First-principles data

At the r2SCAN level, a Zn atom (neighbours O at 1.96, 2.02 and 2.03 Å; H at 1.61 Å; nearest metal Zn at 2.65 Å; 1.61 Å from the defect) at an O vacancy holding one H (charge -1; as H on metal; the missing O was bonded to 2 In, 1 Ga and 1 Zn; nearest metals In at 1.3 Å, In at 2.1 Å, Ga at 2.3 Å, Zn at 2.7 Å and Ga at 3.4 Å) in amorphous InGaZnO4 (cooled at 3 K/ps) (remark: such values missed their lab check; a learned potential made the glass; metals trap two of the electrons, and in HSE06 such forms are almost never as stable as charge +1) shows a ⁶⁷Zn C_Q of -14.4 MHz and a η_Q of 0.26. At the HSE06 on r2SCAN geometries level, a Zn atom (bonded to 4 O and 1 H; to 5 O without the defect; 1.72 Å from the defect) at an O vacancy holding two H (charge 0; as two H on metals; the missing O was bonded to 2 In and 2 Zn; nearest metals Zn at 1.9 Å, Zn at 2.3 Å, In at 2.4 Å, In at 2.6 Å and Zn at 2.7 Å) in a-InZnO (In:Zn = 1:3) (remark: such values missed their lab check; a learned potential made the glass; includes a lasting rearrangement of the glass) shows a ⁶⁷Zn C_Q of 13.8 MHz. At the LAK on r2SCAN geometries level, a Zn atom (bonded to 4 O; 2.42 Å from the defect) at interstitial H (charge -1; as a hydroxyl; nearest metals Zn at 2.2 Å, Zn at 2.4 Å, Zn at 2.4 Å, Ga at 2.6 Å and In at 2.9 Å) in amorphous indium gallium zinc oxide with an atomic ratio of In:Ga:Zn = 1:1:4 (remark: such values missed their lab check; a learned potential made the glass; it may ionize in a larger cell; metals trap two of the electrons, and in HSE06 such forms are almost never as stable as charge +1) shows a ⁶⁷Zn C_Q of 10.3 MHz. At the HSE06 on r2SCAN geometries level, a Zn atom (bonded to 4 O; 2.77 Å from the defect) at interstitial H (charge -1; as H on metal; nearest metals In at 1.8 Å, Zn at 2.1 Å, In at 2.6 Å, Zn at 2.8 Å and In at 3.0 Å) in amorphous indium gallium zinc oxide with an atomic ratio of In:Ga:Zn = 4:1:1 (remark: such values missed their lab check; a learned potential made the glass; usually not the lowest form at this charge) shows a ⁶⁷Zn C_Q of 18.2 MHz. According to HSE06 on r2SCAN geometries, a Zn atom (neighbours O at 1.83, 1.85 and 1.91 Å; nearest metal Zn at 3.07 Å; 2.56 Å from the defect) at an O vacancy (charge +2; the missing O was bonded to 1 Ga and 3 Zn; nearest metals Zn at 2.2 Å, Ga at 2.5 Å, Zn at 2.6 Å, Zn at 2.7 Å and Zn at 3.4 Å) in amorphous In-Ga-Zn oxide (In:Ga:Zn = 1:3:6) (remark: such values missed their lab check; a learned potential made the glass) has a ⁶⁷Zn C_Q of 58.4 MHz and a η_Q of 0.41. According to LAK on r2SCAN geometries, a Zn atom (bonded to 4 O; 2.42 Å from the defect) at an O vacancy (charge +2; the missing O was bonded to 1 In, 1 Ga and 2 Zn; nearest metals Ga at 1.9 Å, In at 2.4 Å, Zn at 2.4 Å, Zn at 2.9 Å and Zn at 3.0 Å) in amorphous indium gallium zinc oxide with an atomic ratio of In:Ga:Zn = 3:1:2 (remark: such values missed their lab check; a learned potential made the glass; includes a lasting rearrangement of the glass; the sign means little, as η is near 1) has a ⁶⁷Zn C_Q of -27.1 MHz. At the HSE06 on r2SCAN geometries level, a Zn atom (bonded to 4 O; 3.15 Å from the defect) at interstitial H (charge +1; as a hydroxyl; nearest metals Zn at 2.5 Å, Zn at 2.5 Å, Zn at 2.7 Å, Zn at 2.9 Å and Zn at 3.2 Å) in a-GaZnO (Ga:Zn = 1:2) (remark: such values missed their lab check; a learned potential made the glass; includes a lasting rearrangement of the glass) shows a ⁶⁷Zn C_Q of -13.5 MHz. According to LAK on r2SCAN geometries, a Zn atom (bonded to 4 O at 1.93 to 2.03 Å) in a-GaZnO (Ga:Zn = 1:1) (pristine, quenched model 1) (remark: such values missed their lab check; a learned potential made the glass) has a ⁶⁷Zn C_Q of -11.0 MHz. According to r2SCAN, a Zn atom (bonded to 5 O; 3.45 Å from the defect) at an O vacancy holding one H (charge -1; as H on metal; the missing O was bonded to 2 In and 1 Ga; nearest metals Ga at 1.7 Å, In at 2.1 Å, Zn at 2.7 Å, In at 3.4 Å and Zn at 3.5 Å) in amorphous In-Ga-Zn oxide (In:Ga:Zn = 4:2:3) (remark: such values missed their lab check; a learned potential made the glass; it may ionize in a larger cell; metals trap two of the electrons, and in HSE06 such forms are almost never as stable as charge +1; includes a lasting rearrangement of the glass; the sign means little, as η is near 1) has a ⁶⁷Zn C_Q of 17.5 MHz and a η_Q of 0.99. At the r2SCAN level, a Zn atom (bonded to 4 O at 1.91 to 2.10 Å) in amorphous indium gallium zinc oxide with an atomic ratio of In:Ga:Zn = 5:1:6 (pristine, quenched model 1) (remark: such values missed their lab check; a learned potential made the glass) shows a ⁶⁷Zn C_Q of 22.4 MHz and a η_Q of 0.63. At the r2SCAN level, a Zn atom (bonded to 5 O at 2.02 to 2.37 Å) in amorphous In-Ga-Zn oxide (In:Ga:Zn = 2:1:1) (defect-free, quenched sample 6) (remark: such values missed their lab check; a learned potential made the glass) shows a ⁶⁷Zn C_Q of -10.4 MHz and a η_Q of 0.63. According to r2SCAN, a Zn atom (bonded to 4 O; 3.64 Å from the defect) at interstitial H (charge -1; as a hydroxyl; nearest metals Zn at 2.3 Å, In at 2.5 Å, In at 2.8 Å, Zn at 2.8 Å and Ga at 3.1 Å) in amorphous indium gallium zinc oxide with an atomic ratio of In:Ga:Zn = 1:1:2 (remark: such values missed their lab check; a learned potential made the glass; it may ionize in a larger cell; metals trap two of the electrons, and in HSE06 such forms are almost never as stable as charge +1; includes a lasting rearrangement of the glass) has a ⁶⁷Zn C_Q of 13.2 MHz and a η_Q of 0.42. At the r2SCAN level, a Zn atom (bonded to 4 O; 3.19 Å from the defect) at an O vacancy (charge +2; the missing O was bonded to 1 Ga and 3 Zn; nearest metals Ga at 2.1 Å, Zn at 2.2 Å, Zn at 2.3 Å, Zn at 2.7 Å and Zn at 3.2 Å) in amorphous indium gallium zinc oxide with an atomic ratio of In:Ga:Zn = 2:1:2 (remark: such values missed their lab check; a learned potential made the glass; includes a lasting rearrangement of the glass) shows a ⁶⁷Zn C_Q of 24.8 MHz and a η_Q of 0.25. At the LAK on r2SCAN geometries level, a Zn atom (bonded to 4 O at 1.94 to 2.01 Å) in amorphous In-Ga-Zn oxide (In:Ga:Zn = 2:1:3) (defect-free, quenched sample 2) (remark: such values missed their lab check; a learned potential made the glass; the sign means little, as η is near 1) shows a ⁶⁷Zn C_Q of 11.6 MHz. According to r2SCAN, a Zn atom (bonded to 5 O at 1.95 to 2.20 Å) in a-InZnO (In:Zn = 1:1) (pristine, quenched model 2) (remark: such values missed their lab check; a learned potential made the glass) has a ⁶⁷Zn C_Q of 12.0 MHz and a η_Q of 0.88.